DFT results

We ran r2SCAN on HSE06 geometries on a defect pair of a Sn-on-Ga substitution and a Ga vacancy (Sn$_{\mathrm{Ga}}$–V$_{\mathrm{Ga}}$) in GaN (gallium nitride) (charge 0, spin 1, about Cs symmetry, nucleus: Ga with 4 N at 1.92 to 1.96 Å, 1.92 Å from the atom with the most spin, mean of 2 alike) (remark: the isotropic part lacks core polarization; in a test radical the isotropic part was over 25% off the all-electron value) and found that its Fermi contact term for ⁶⁹Ga is -52.6 MHz and its b(⁶⁹Ga) (axial hf term, A∥ = a + 2b) is 0.55 MHz. We ran PBEsol on HSE06 geometries on a defect pair of a Ca-on-Ga substitution and a Ge-on-Ga substitution (Ca$_{\mathrm{Ga}}$–Ge$_{\mathrm{Ga}}$) in beta-Ga$_{2}$O$_{3}$ (charge +1, spin 1/2, on the Ga site with 4 O at a mean 1.84 Å and the Ga site with 6 O at a mean 2.00 Å, about C1 symmetry, nucleus: Ga with 6 O at 1.93 to 2.07 Å, 2.07 Å from the atom with the most spin) (remark: the isotropic part lacks core polarization) and found that its Fermi contact term for ⁶⁹Ga is -37.6 MHz and its b(⁶⁹Ga) (axial hf term, A∥ = a + 2b) is -0.30 MHz. We ran PBEsol on HSE06 geometries on a defect pair of a Te-on-As substitution and a Ga vacancy (Te$_{\mathrm{As}}$–V$_{\mathrm{Ga}}$) in GaAs (gallium arsenide) (charge -1, spin 1/2, about Cs symmetry, nucleus: Ga with 4 As at 2.44 to 2.49 Å, 5.95 Å from the atom with the most spin, mean of 2 alike) (remark: sensitive to the k-mesh; the isotropic part lacks core polarization) and found that its Fermi contact term for ⁶⁹Ga is 27.5 MHz and its b(⁶⁹Ga) (axial hf term, A∥ = a + 2b) is 5.63 MHz.